Computed values

Task: estimate the HSE06 result for the (001) facet of InP (indium monophosphide) in #136 (6.2-Å-thick slab).
Answer: electron affinity χ 4.34 eV
Experimentally, InP (F-43m) has an electron affinity of 4.4 eV (approximate value).

Q: What does r²SCAN+D3(BJ)-ATM give for the (11-20) surface of In3GaP2Sb2 in R3m (4.3 Å film)?
A: The electron affinity χ is 3.61 eV.

Q: What does HSE06@PBE give for the (100) surface of Ga5P3As2 in C2 (13.1 Å film)?
A: The electron affinity χ is 3.53 eV.

Task: estimate the N12 result for the (11-20) surface of Y2ScAlO6 in R-3 (10.9 Å film).
Answer: electron affinity χ 2.03 eV

Q: What does r²SCAN+D3(BJ) give for Te substituting for Se in a sheet of HfSe2 (1 in 32)?
A: The electron affinity χ is 4.92 eV.

Q: What does LDA give for a free-standing 2D crystal of ScI3 (scandium(III) iodide) in #148 (2 ML)?
A: The electron affinity χ is 4.38 eV.

Task: estimate the HSEsol result for the (100) surface of Ba2CdSb2 in Cmc21 (9.7 Å film).
Answer: electron affinity χ 2.76 eV

Q: What does r2SCAN give for the (010) surface of Cs2In2As2O in C2/m (4.3 Å film)?
A: The electron affinity χ is 1.55 eV.

Q: What does r2SCAN give for the (100) surface of In2GaAlTe4 in I-42m (4.1 Å film)?
A: The electron affinity χ is 4.57 eV.

Task: estimate the PBEsol result for R-diniobium pentoxide(010) in #12 (7.6-Å-thick slab).
Answer: electron affinity χ 4.10 eV
When Nb2O5 (phase not stated) is measured, the electron affinity is 4.25 eV (from conduction band minimum versus vacuum).

Q: What does HSE12 give for the (010) surface of GaBiO4 in Cmmm (10.1 Å film)?
A: The electron affinity χ is 7.33 eV.

Task: estimate the PBEsol result for the (010) surface of Cd2ZnTe3 in Cc (20.2 Å film).
Answer: electron affinity χ 4.05 eV

Task: estimate the LDA result for the (110) surface of SnGe5 in Cmc21 (12.3 Å film, hydrogen-capped).
Answer: electron affinity χ 3.80 eV

Task: estimate the PBEsol result for ScSeS(001) in #12 (15.1-Å-thick slab).
Answer: electron affinity χ 4.39 eV

Task: estimate the r²SCAN+D3(BJ)-ATM result for the (010) surface of MgCdS2 in Pmc21 (21.1 Å film).
Answer: electron affinity χ 3.92 eV

Q: What does r²SCAN+rVV10 give for a sheet of Tl4ZrSe4 in C2/m (1 layer)?
A: The electron affinity χ is 3.23 eV.